DFT results

DFT-r2SCAN gives a Ga atom (bonded to 4 O; 2.87 Å from the defect) at interstitial H (charge +1; as a hydroxyl; nearest metals Ga at 2.4 Å, Zn at 2.5 Å, Ga at 2.5 Å, Ga at 2.8 Å and In at 2.9 Å) in amorphous In-Ga-Zn oxide (In:Ga:Zn = 2:2:1) (remark: not checked against measurements; a learned potential made the glass; includes a lasting rearrangement of the glass; without the cell's charged background, about 0.2 eV higher per unit of positive charge; with the core hole its sign may differ) a Ga 1s binding energy shift without final-state effects, relative to the Ga average in the defect-free film of 0.10 eV and a Ga 1s binding energy shift without final-state effects, relative to the same atom in the absence of the defect of 0.16 eV. DFT-r2SCAN gives a Ga atom (neighbours O at 1.84, 1.84 and 1.88 Å; H at 1.55 Å; nearest metal Zn at 3.01 Å; 1.55 Å from the defect) at an O vacancy holding one H (charge -1; as H on metal; the missing O was bonded to 2 Ga and 2 Zn; nearest metals Ga at 1.4 Å, Ga at 1.7 Å, Ga at 2.1 Å, Ga at 3.0 Å and Ga at 3.6 Å) in a-GaZnO (Ga:Zn = 5:1) (remark: not checked against measurements; a learned potential made the glass; metals trap two of the electrons, and in HSE06 such forms are almost never as stable as charge +1; without the cell's charged background, about 0.2 eV higher per unit of positive charge; with the core hole its sign may differ) a Ga 1s binding energy shift without final-state effects, relative to the Ga average in the defect-free film of -0.12 eV and a Ga 1s binding energy shift without final-state effects, relative to the same atom in the absence of the defect of -0.31 eV. DFT-r2SCAN gives a Ga atom (bonded to 4 O; 2.82 Å from the defect) at interstitial H (charge -1; as a hydroxyl; nearest metals Ga at 2.4 Å, In at 2.6 Å, In at 2.7 Å, Ga at 2.8 Å and Ga at 2.9 Å) in a-InGaO (In:Ga = 1:1) (remark: not checked against measurements; a learned potential made the glass; the structure isn't a minimum in HSE06; metals trap two of the electrons, and in HSE06 such forms are almost never as stable as charge +1; includes a lasting rearrangement of the glass; without the cell's charged background, about 0.2 eV higher per unit of positive charge; with the core hole its sign may differ) a Ga 1s binding energy shift without final-state effects, relative to the Ga average in the defect-free film of -0.18 eV and a Ga 1s binding energy shift without final-state effects, relative to the same atom in the absence of the defect of 0.00 eV. DFT-r2SCAN predicts that a Ga atom (bonded to 4 O; 2.48 Å from the defect) at an O vacancy holding two H (charge 0; as two H on metals; the missing O was bonded to 1 In, 1 Ga and 2 Zn; nearest metals Ga at 1.8 Å, Zn at 1.8 Å, Zn at 2.5 Å, In at 2.9 Å and Zn at 3.5 Å) in amorphous oxide with a metal composition of In:Ga:Zn = 1:3:6 (remark: not checked against measurements; a learned potential made the glass; includes a lasting rearrangement of the glass; with the core hole its sign may differ) has a Ga 1s binding energy shift without final-state effects, relative to the Ga average in the defect-free film of -0.03 eV and a Ga 1s binding energy shift without final-state effects, relative to the same atom in the absence of the defect of -0.30 eV. DFT-r2SCAN gives a Ga atom (bonded to 4 O; 2.57 Å from the defect) at interstitial H (charge +1; as a hydroxyl; nearest metals Zn at 2.4 Å, Zn at 2.4 Å, In at 2.5 Å, Ga at 2.6 Å and Ga at 2.9 Å) in amorphous InGaZnO4 generated with a cooling rate of 3 K/ps (remark: not checked against measurements; a learned potential made the glass; includes a lasting rearrangement of the glass; without the cell's charged background, about 0.2 eV higher per unit of positive charge; with the core hole its sign may differ) a Ga 1s binding energy shift without final-state effects, relative to the Ga average in the defect-free film of -0.26 eV and a Ga 1s binding energy shift without final-state effects, relative to the same atom in the absence of the defect of 0.11 eV. DFT-r2SCAN gives a Ga atom (bonded to 4 O; 2.43 Å from the defect) at interstitial H (charge -1; as H on metal; nearest metals Ga at 1.6 Å, Ga at 2.4 Å, Ga at 2.7 Å, Ga at 2.8 Å and Zn at 3.4 Å) in amorphous oxide with a metal composition of In:Ga:Zn = 1:2:1 (remark: not checked against measurements; a learned potential made the glass; usually not the lowest form at this charge; without the cell's charged background, about 0.2 eV higher per unit of positive charge; with the core hole its sign may differ) a Ga 1s binding energy shift without final-state effects, relative to the Ga average in the defect-free film of 0.12 eV and a Ga 1s binding energy shift without final-state effects, relative to the same atom in the absence of the defect of -0.04 eV. DFT-r2SCAN gives a Ga atom (bonded to 5 O; 3.73 Å from the defect) at interstitial H (charge +1; as a hydroxyl; nearest metals Ga at 2.4 Å, Ga at 2.5 Å, Ga at 2.6 Å, Ga at 2.6 Å and Ga at 2.7 Å) in amorphous Ga2O3 (a-Ga2O3) (remark: not checked against measurements; a learned potential made the glass; without the cell's charged background, about 0.2 eV higher per unit of positive charge; with the core hole its sign may differ) a Ga 1s binding energy shift without final-state effects, relative to the Ga average in the defect-free film of 0.20 eV and a Ga 1s binding energy shift without final-state effects, relative to the same atom in the absence of the defect of 0.09 eV. DFT-r2SCAN gives a Ga atom (bonded to 5 O; 2.44 Å from the defect) at an O vacancy holding two H (charge +2; as one H on metal and a hydroxyl; the missing O was bonded to 1 Ga and 3 Zn; nearest metals Ga at 1.7 Å, Zn at 2.1 Å, Zn at 2.2 Å, Zn at 2.7 Å and Ga at 3.0 Å) in amorphous In-Ga-Zn oxide (In:Ga:Zn = 1:3:2) (remark: not checked against measurements; a learned potential made the glass; includes a lasting rearrangement of the glass; without the cell's charged background, about 0.2 eV higher per unit of positive charge; with the core hole its sign may differ) a Ga 1s binding energy shift without final-state effects, relative to the Ga average in the defect-free film of -0.02 eV and a Ga 1s binding energy shift without final-state effects, relative to the same atom in the absence of the defect of 0.03 eV. DFT-r2SCAN gives a Ga atom (bonded to 4 O; 3.03 Å from the defect) at interstitial H (charge -1; as a hydroxyl; nearest metals Ga at 2.5 Å, Zn at 2.8 Å, In at 2.9 Å, Ga at 3.0 Å and Zn at 3.3 Å) in amorphous In-Ga-Zn oxide (In:Ga:Zn = 1:1:2) (remark: not checked against measurements; a learned potential made the glass; metals trap two of the electrons, and in HSE06 such forms are almost never as stable as charge +1; includes a lasting rearrangement of the glass; without the cell's charged background, about 0.2 eV higher per unit of positive charge; with the core hole its sign may differ) a Ga 1s binding energy shift without final-state effects, relative to the Ga average in the defect-free film of -0.02 eV and a Ga 1s binding energy shift without final-state effects, relative to the same atom in the absence of the defect of 0.04 eV. DFT-r2SCAN gives a Ga atom (bonded to 5 O; 3.32 Å from the defect) at interstitial H (charge -1; as a hydroxyl; nearest metals Ga at 2.4 Å, Ga at 2.4 Å, Ga at 2.4 Å, Ga at 2.5 Å and Ga at 2.8 Å) in amorphous In-Ga-Zn oxide (In:Ga:Zn = 1:4:1) (remark: not checked against measurements; a learned potential made the glass; it may ionize in a larger cell; metals trap two of the electrons, and in HSE06 such forms are almost never as stable as charge +1; without the cell's charged background, about 0.2 eV higher per unit of positive charge; with the core hole its sign may differ) a Ga 1s binding energy shift without final-state effects, relative to the Ga average in the defect-free film of -0.06 eV and a Ga 1s binding energy shift without final-state effects, relative to the same atom in the absence of the defect of -0.10 eV. DFT-r2SCAN predicts that a Ga atom (bonded to 4 O; 3.32 Å from the defect) at an O vacancy holding one H (charge +1; as H on metal; the missing O was bonded to 2 In and 1 Ga; nearest metals Ga at 1.6 Å, In at 2.2 Å, In at 2.6 Å, In at 3.2 Å and In at 3.6 Å) in amorphous oxide with a metal composition of In:Ga:Zn = 3:1:1 (remark: not checked against measurements; a learned potential made the glass; without the cell's charged background, about 0.2 eV higher per unit of positive charge; with the core hole its sign may differ) has a Ga 1s binding energy shift without final-state effects, relative to the Ga average in the defect-free film of 0.03 eV and a Ga 1s binding energy shift without final-state effects, relative to the same atom in the absence of the defect of 0.06 eV. DFT-r2SCAN gives a Ga atom (bonded to 4 O; 1.81 Å from the defect) at an O vacancy (charge +2; the missing O was bonded to 1 Ga and 3 Zn; nearest metals Ga at 1.8 Å, Zn at 2.0 Å, Zn at 2.2 Å, Zn at 2.7 Å and In at 3.6 Å) in amorphous oxide with a metal composition of In:Ga:Zn = 2:1:2 (remark: not checked against measurements; a learned potential made the glass; without the cell's charged background, about 0.2 eV higher per unit of positive charge; with the core hole its sign may differ) a Ga 1s binding energy shift without final-state effects, relative to the Ga average in the defect-free film of 0.00 eV and a Ga 1s binding energy shift without final-state effects, relative to the same atom in the absence of the defect of 0.30 eV. DFT-r2SCAN predicts that a Ga atom (bonded to 4 O; 2.96 Å from the defect) at an O vacancy holding two H (charge 0; as two H on metals; the missing O was bonded to 1 Ga and 3 Zn; nearest metals Zn at 1.6 Å, Ga at 1.9 Å, Zn at 1.9 Å, Zn at 3.0 Å and Zn at 3.2 Å) in amorphous Ga-Zn oxide (Ga:Zn = 1:2) (remark: not checked against measurements; a learned potential made the glass; with the core hole its sign may differ) has a Ga 1s binding energy shift without final-state effects, relative to the Ga average in the defect-free film of 0.12 eV and a Ga 1s binding energy shift without final-state effects, relative to the same atom in the absence of the defect of -0.28 eV. DFT-r2SCAN predicts that a Ga atom (bonded to 4 O; 3.60 Å from the defect) at an O vacancy (charge 0; the missing O was bonded to 3 Ga; nearest metals Ga at 1.4 Å, Ga at 1.5 Å, Ga at 2.3 Å, Ga at 2.7 Å and Ga at 3.4 Å) in a-InGaO (In:Ga = 1:5) (remark: not checked against measurements; a learned potential made the glass; includes a lasting rearrangement of the glass; with the core hole its sign may differ) has a Ga 1s binding energy shift without final-state effects, relative to the Ga average in the defect-free film of 0.10 eV and a Ga 1s binding energy shift without final-state effects, relative to the same atom in the absence of the defect of 0.31 eV. DFT-r2SCAN predicts that a Ga atom (neighbours O at 1.83, 1.87 and 1.88 Å; H at 1.59 Å; nearest metal In at 2.87 Å; 1.59 Å from the defect) at an O vacancy holding one H (charge +1; as H on metal; the missing O was bonded to 1 In and 2 Ga; nearest metals Ga at 1.9 Å, Ga at 2.0 Å, In at 2.3 Å, In at 3.3 Å and Ga at 3.5 Å) in a-InGaO (In:Ga = 1:2) (remark: not checked against measurements; a learned potential made the glass; without the cell's charged background, about 0.2 eV higher per unit of positive charge; with the core hole its sign may differ) has a Ga 1s binding energy shift without final-state effects, relative to the Ga average in the defect-free film of 0.19 eV and a Ga 1s binding energy shift without final-state effects, relative to the same atom in the absence of the defect of 0.33 eV. DFT-r2SCAN gives a Ga atom (bonded to 4 O; 2.33 Å from the defect) at an O vacancy holding two H (charge +2; as one H on metal and a hydroxyl; the missing O was bonded to 1 In, 1 Ga and 2 Zn; nearest metals In at 1.8 Å, Zn at 2.0 Å, Zn at 2.2 Å, Ga at 2.4 Å and Zn at 3.6 Å) in amorphous oxide with a metal composition of In:Ga:Zn = 2:1:1 (remark: not checked against measurements; a learned potential made the glass; without the cell's charged background, about 0.2 eV higher per unit of positive charge; with the core hole its sign may differ) a Ga 1s binding energy shift without final-state effects, relative to the Ga average in the defect-free film of 0.61 eV and a Ga 1s binding energy shift without final-state effects, relative to the same atom in the absence of the defect of 0.37 eV. DFT-r2SCAN gives a Ga atom (bonded to 5 O; 3.24 Å from the defect) at an O vacancy (charge +2; the missing O was bonded to 3 In and 1 Zn; nearest metals Zn at 2.1 Å, In at 2.4 Å, In at 2.7 Å, In at 2.8 Å and Ga at 3.2 Å) in amorphous oxide with a metal composition of In:Ga:Zn = 4:1:1 (remark: not checked against measurements; a learned potential made the glass; includes a lasting rearrangement of the glass; without the cell's charged background, about 0.2 eV higher per unit of positive charge; with the core hole its sign may differ) a Ga 1s binding energy shift without final-state effects, relative to the Ga average in the defect-free film of 0.45 eV and a Ga 1s binding energy shift without final-state effects, relative to the same atom in the absence of the defect of 0.14 eV. DFT-r2SCAN gives a Ga atom (bonded to 4 O; 3.81 Å from the defect) at an O vacancy (charge 0; the missing O was bonded to 3 Ga; nearest metals Ga at 1.4 Å, Ga at 1.6 Å, Ga at 2.3 Å, Zn at 3.2 Å and Ga at 3.3 Å) in a-GaZnO (Ga:Zn = 2:1) (remark: not checked against measurements; a learned potential made the glass; with the core hole its sign may differ) a Ga 1s binding energy shift without final-state effects, relative to the Ga average in the defect-free film of -0.21 eV and a Ga 1s binding energy shift without final-state effects, relative to the same atom in the absence of the defect of -0.01 eV. DFT-r2SCAN predicts that a Ga atom (bonded to 4 O; 2.31 Å from the defect) at interstitial H (charge -1; as a hydroxyl; nearest metals Ga at 2.3 Å, Zn at 2.5 Å, Zn at 2.8 Å, Zn at 2.9 Å and Zn at 3.0 Å) in amorphous Ga-Zn oxide (Ga:Zn = 1:1) (remark: not checked against measurements; a learned potential made the glass; metals trap two of the electrons, and in HSE06 such forms are almost never as stable as charge +1; includes a lasting rearrangement of the glass; without the cell's charged background, about 0.2 eV higher per unit of positive charge; with the core hole its sign may differ) has a Ga 1s binding energy shift without final-state effects, relative to the Ga average in the defect-free film of 0.06 eV and a Ga 1s binding energy shift without final-state effects, relative to the same atom in the absence of the defect of -0.07 eV. DFT-r2SCAN gives a Ga atom (bonded to 4 O; 3.55 Å from the defect) at an O vacancy (charge 0; the missing O was bonded to 1 In and 2 Ga; nearest metals Ga at 1.5 Å, Ga at 1.5 Å, In at 2.3 Å, Ga at 2.7 Å and Ga at 3.5 Å) in amorphous oxide with a metal composition of In:Ga:Zn = 2:3:1 (remark: not checked against measurements; a learned potential made the glass; with the core hole its sign may differ) a Ga 1s binding energy shift without final-state effects, relative to the Ga average in the defect-free film of 0.14 eV and a Ga 1s binding energy shift without final-state effects, relative to the same atom in the absence of the defect of -0.15 eV.